[optB88-vdW//rev-vdW-DF2] reaction N2H4* → 2 NH2* on Ru(0001) precovered with 2.9 tmm per nm², 1.02 nm² cell, tmm: trimethylenemethane (remark: not checked against measurements): ΔE of reaction with adsorbates at infinite separation = -1.77 eV
[r2SCAN+rVV10] organosilicate glass (SiCOH) with CH2 as a quarter of its bridges (modelled as Si32C16O48H32), reaction Si-C + CH3OH → Si-OCH3 + H-C of one molecule with one Si-C bond, at one 1.86 Å bond picked as typical, with the attacked Si bonded to 2 O and 2 C, and the leaving C to 2 H and 2 Si at angles of 108°, 110° and 118° to the bond (remark: this method missed its lab check on reaction energies; the glass is a bond-switching model): reaction energy relative to the gas-phase molecule and the pristine glass (negative = exothermic) = -0.45 eV
[rev-vdW-DF2//r2SCAN+rVV10] otherwise H-covered 4H-SiC(0001), reaction F* + H* → HF(g) (recombinative desorption) at two neighbouring top atoms (Si-F and Si-H), 0.98 nm² cell (remark: not checked against measurements): reaction energy to the separated products = 4.42 eV
[RPBE//rev-vdW-DF2] elementary step CH3OH* → CH3O* + H* on the Al/Cu-terminated η2-CuAl(001) surface, with cell axes ordered b < c < a (remark: not checked against measurements): ΔE of reaction with adsorbates at infinite separation = -0.72 eV